We ran sX-LDA on AlB2-type NbB2 and found that its DOS within ~0.4 eV of EF is 0.308 states/eV per atom.

When Y6In2GaP3 [C2/m] (-0.5% biaxial strain in the (010) plane) is calculated with HSE06, the DOS within ~0.4 eV of EF is 0.375 states/eV per atom, the E_strain is 0.505 meV atom⁻¹ and the ⟨σ∥⟩ (tension positive) is -0.678 GPa.

We ran r²SCAN on Hf2Pd3PtAu2 [C222] and found that its DOS within ~0.4 eV of EF is 0.282 states/eV per atom, its highest phonon frequency at q = 0 for the cell used in the calculation is 187.0 cm^-1 and its ΔE_mix vs. I4/mmm HfPd2Au and I4/mmm HfPt2Au is -8.627 meV atom⁻¹.

When NbTaAl10 [P312] is calculated with PBEsol, the DOS within ~0.4 eV of EF is 0.562 states/eV per atom.

We ran WC on La2YFe2RuSi6 [C2/m] and found that its DOS within ~0.4 eV of EF is 0.690 states/eV per atom.

When ZnCdO2 [P-6m2] is calculated with PBEsol, the DOS within ~0.4 eV of EF is 0.142 states/eV per atom and the highest phonon frequency at q = 0 for the cell used in the calculation is 548.2 cm^-1.

When Ba2Zn2GePb [Amm2] is calculated with SG4, the DOS within ~0.4 eV of EF is 0.415 states/eV per atom.

We ran PBEsol on Sc3NiAl4 [Im-3m] and found that its DOS within ~0.4 eV of EF is 0.681 states/eV per atom and its highest phonon frequency at q = 0 for the cell used in the calculation is 375.6 cm^-1.

When Hg3PtSn8 [Pm-3m] is calculated with LDA (remark: doubtful), the DOS within ~0.4 eV of EF is 0.536 states/eV per atom.

We ran PBEsol on W8Al3B [P422] and found that its DOS within ~0.4 eV of EF is 0.651 states/eV per atom.

When cubic perovskite BaNbO3 [Pm-3m] is calculated with r²SCAN, the DOS within ~0.4 eV of EF is 0.256 states/eV per atom.

When Zr3Au6Fe2Co [C2/m] is calculated with r²SCAN, the DOS within ~0.4 eV of EF is 0.597 states/eV per atom, the VRH shear modulus G is 44.38 GPa, the E_Hill is 122.8 GPa, the Poisson's ratio from the Hill-averaged bulk and shear moduli is 0.383, the polycrystalline longitudinal sound velocity is 4.128 km/s and the polycrystalline transverse sound velocity is 1.797 km/s.